- Cu4Zn3Al2 (space group P-3m1, no. 164): PET-OMat-S (machine-learned potential) single-crystal elastic constant C44 26.11 GPa, Poisson's ratio (Hill) 0.392, longitudinal sound speed in the polycrystalline material 4.574 km/s, polycrystalline shear wave velocity 1.925 km/s, elastic Debye temperature θD 274.3 K
- CoPd3 (space group C2/m, no. 12): LDA average DOS within approximately ±0.4 eV of the Fermi level 1.268 states/eV per atom, spin polarization around the Fermi energy -36.96 %, largest local spin magnetic moment μ_spin 1.970 Bohr magnetons [experiment: CoPd3 (phase not stated): ordered moment = 2 μB (for Co, neutron diffraction)]